We ran r2SCAN on Sm2CrCo3Si4 (samarium chromium cobalt silicide) (P-4m2, #115) and found that its mass per unit volume is 6.87 g/cm3, its energy relative to competing phases is 29 meV per atom and its D(EF) is 0.47 per eV per atom.
When Fe2IrBe intermetallic (P4/nmm, #129) is calculated with r2SCAN, the mass per unit volume is 11.19 g/cm3, the energy relative to competing phases is 144 meV per atom, the E_coh per atom is 5.24 eV/atom and the D(EF) is 0.51 per eV per atom.
When BaCu3Ga5 intermetallic (P21/m, #11) is calculated with r2SCAN, the mass per unit volume is 7.07 g/cm3, the energy relative to competing phases is 24 meV per atom, the E_coh per atom is 3.41 eV/atom and the D(EF) is 0.25 per eV per atom.
We ran r2SCAN+U on Li7Mn20O40 (P1) and found that its mass per unit volume is 4.44 g/cm3 and its energy relative to competing phases is 38 meV per atom.
We ran r2SCAN on NdY2ZrCr6Mn2Al6C6 (Cm, #8) and found that its mass per unit volume is 5.36 g/cm3, its energy relative to competing phases is 35 meV per atom and its D(EF) is 0.38 per eV per atom.
When CaNb4Pd2 intermetallic (P4/mmm, #123) is calculated with r2SCAN, the mass per unit volume is 8.03 g/cm3, the energy relative to competing phases is 76 meV per atom, the E_coh per atom is 5.38 eV/atom and the D(EF) is 0.82 per eV per atom.
When PbNiO3 (R3c) is calculated with r2SCAN+U, the mass per unit volume is 8.81 g/cm3 and the energy relative to competing phases is -19 meV per atom.
When BaAl2Ge (barium aluminum germanide) (Amm2, #38) is calculated with r2SCAN, the mass per unit volume is 4.41 g/cm3, the energy relative to competing phases is 48 meV per atom, the E_coh per atom is 3.68 eV/atom and the D(EF) is 0.28 per eV per atom.
We ran r2SCAN on Ni3Ir7 intermetallic (C2/m, #12) and found that its mass per unit volume is 18.96 g/cm3, its energy relative to competing phases is 70 meV per atom, its E_coh per atom is 6.33 eV/atom and its D(EF) is 0.95 per eV per atom.
We ran r2SCAN+rVV10 on CuPI5 (Pnnm, #58) and found that its mass per unit volume is 4.63 g/cm3, its energy relative to competing phases is 12 meV per atom and its E_coh per atom is 2.24 eV/atom.
When Mn2CoZn (P4/mmm) is calculated with r2SCAN, the mass per unit volume is 7.36 g/cm3, the energy relative to competing phases is -9 meV per atom, the E_coh per atom is 3.36 eV/atom and the D(EF) is 0.24 per eV per atom.
When InVO3 (P21/c) (no spin) is calculated with r2SCAN+U, the mass per unit volume is 3.86 g/cm3.
We ran r2SCAN+U on MgNiZrO4 (magnesium nickel zirconium oxide) (Pnma, #62) and found that its mass per unit volume is 5.56 g/cm3 and its energy relative to competing phases is 156 meV per atom.
When Li2BON (Pmmn, #59) is calculated with r2SCAN, the mass per unit volume is 2.09 g/cm3, the energy relative to competing phases is 170 meV per atom and the E_coh per atom is 4.97 eV/atom.
We ran r2SCAN+rVV10 on Hf2Cr intermetallic (P4/nmm, #129) and found that its mass per unit volume is 11.09 g/cm3, its E_coh per atom is 5.24 eV/atom and its D(EF) is 0.838 per eV per atom.
When PdGaS3 (C2/m) is calculated with r2SCAN+rVV10, the mass per unit volume is 4.11 g/cm3, the energy relative to competing phases is 65 meV per atom and the E_coh per atom is 3.88 eV/atom.
We ran revTPSS on Fe3Al2 intermetallic (I41/amd, #141) and found that its mass per unit volume is 6.26 g/cm3 and its D(EF) is 0.82 per eV per atom.
When TiCu3Si3 (Cmcm) is calculated with r2SCAN, the mass per unit volume is 5.93 g/cm3, the energy relative to competing phases is 118 meV per atom, the E_coh per atom is 4.50 eV/atom and the D(EF) is 0.23 per eV per atom.
When Hg2MnF6 (C2/c) is calculated with r2SCAN+U+rVV10, the mass per unit volume is 7.52 g/cm3 and the energy relative to competing phases is 23 meV per atom.
We ran r2SCAN on CsRuClO6 (P-1, #2) and found that its mass per unit volume is 3.37 g/cm3, its energy relative to competing phases is 53 meV per atom and its E_coh per atom is 3.67 eV/atom.
We ran PBEsol on SrC2 (strontium carbide) (P-6m2, #187) and found that its mass per unit volume is 3.35 g/cm3 and its energy relative to competing phases is 257 meV per atom. Experiment gives SrC2 (I4/mmm) a density of 3.19 g/cm³ (pycnometry).
When Er2O2(SeO4) (I41/acd, #142) is calculated with r2SCAN+rVV10, the mass per unit volume is 7.80 g/cm3.
We ran r2SCAN+U on LaCu3AlTc3O12 (P21/m, #11) and found that its mass per unit volume is 6.69 g/cm3 and its energy relative to competing phases is 11 meV per atom.
We ran r2SCAN+rVV10 on CuMoS2 (P21/c) and found that its mass per unit volume is 5.70 g/cm3, its energy relative to competing phases is 74 meV per atom, its E_coh per atom is 4.74 eV/atom and its D(EF) is 0.15 per eV per atom.